DFT results

* amorphous phase of InGaZnO4 (270 K/ps quench), H atom (neighbours Zn at 1.69 Å (which has 4 O), In at 1.94 Å (5 O); nearest O at 2.39 and 2.48 Å) at an O vacancy holding one H (charge 0; as H on metal; the missing O was bonded to 1 In, 1 Ga and 1 Zn; nearest metals Zn at 1.7 Å, In at 2.1 Å, Ga at 2.5 Å, Zn at 3.2 Å and Zn at 3.5 Å): r2SCAN (remark: a learned potential made the glass; this form is never the stable one in HSE06) net s spin on the atom (in its PAW sphere) 0.003 electrons
* vapor-phase SiF2 insertion into a bond of PtCl2(CO)2 producing Pt(SiClF2)Cl(CO)2: PBE0-D3(BJ)//ωB97X-D3(BJ) (remark: the same calculation in ωB97M-V missed its lab check on activation energies; a lower saddle may exist) activation enthalpy at 298 K (from separated reactants, singlet path) -21.5 kJ/mol
* a-In-Ga-O (cation ratio In:Ga = 1:2), O atom (bonded to 2 In and 1 Ga; 3.96 Å from the defect) at an O vacancy (charge +2; the missing O was bonded to 2 In and 1 Ga; nearest metals Ga at 2.1 Å, In at 2.4 Å, In at 2.7 Å, Ga at 3.0 Å and Ga at 3.4 Å): LAK on r2SCAN geometries (remark: such values missed their lab check; a learned potential made the glass) quadrupole coupling C_Q of ¹⁷O 3.43 MHz
* reaction [Ru(C2H4NO2)(H2O)4]²⁺ + C2H4NO2⁻ ⇌ [Ru(C2H4NO2)2(H2O)2]⁺ + 2 H2O in aqueous solution, ligand, in any protonation state: glycinate: ωB97M-V/C-PCM//B3LYP-D4 with no outer waters (remark: the same calculation in ωB97M-V/SMD missed its lab check) log10 of the binding constant at 25 °C 30.4
* wz-AlN:Ga,Gd with 16.7% Ga and 16.7% Gd as percentages of all cation sites, unstressed, disorder represented by a single Al32Ga8Gd8N48 quasirandom cell: r2SCAN longitudinal sound speed along c at open circuit 8.07 km/s
* CHCCC(a) → CCCC(a) + H(a) on the Ru(10-15) facet: RPBE//rev-vdW-DF2 activation barrier from the adsorbed reactant 0.79 eV
* β-gallia (No. 12), lanthanum on the gallium site (La_Ga), octahedral Ga site, neutral charge state, directionally averaged: r2SCAN + T-matrix and Boltzmann transport (remark: this method missed its lab check) threshold defect concentration (lowering the lattice thermal conductivity at 300 K by 10%) 1.6e+19 cm⁻³, threshold defect concentration (lowering the lattice thermal conductivity at 300 K by 50%) 2.7e+20 cm⁻³
* gas-phase reaction ZnMe(OEt) → ZnMe + OEt: ωB97M-V//PBE0-D3(BJ) (remark: not checked against measurements; unsure, as CCSD(T) disagrees) bond dissociation enthalpy at 298 K 358.9 kJ/mol, Gibbs energy of reaction at 298 K and 1 bar 313 kJ/mol, Gibbs energy of reaction at 500 K and 1 bar 280 kJ/mol, Gibbs energy of reaction at 700 K and 1 bar 246 kJ/mol